DFT (r2SCAN) predicts that a Ga vacancy near the HfO₂/GaAs(110) interface (1.1 Å into the GaAs from interface 2, the lower (110) face of GaAs against HfO2, at a site bonded to 3 As + 1 O, Fermi level at the VBM of GaAs, against α-Ga) (remark: one site in one model; the defect moves or rebonds away from this site; not checked against measurements) has a ΔHf (q = +1) of 2.85 eV, a ΔHf (q = 0) of 2.49 eV and a ΔHf (q = -1) of 2.41 eV. rev-vdW-DF2 gives the Cl-precovered (9.6 atoms/nm²) Si termination of tetragonal WSi₂(112) with one H adatom added (1.24 nm² cell) (remark: this method missed its lab check on clean surfaces; the surface itself rearranges; the layer rearranges into a lower form than its reference; the search may have missed a lower arrangement of the layer; may include a further rebuilding of the surface) an E_f [reference species: H₂(g)] of -0.11 eV and a change in adsorbate binding energy from the clean surface (positive = weakened, negative = strengthened) of 0.47 eV.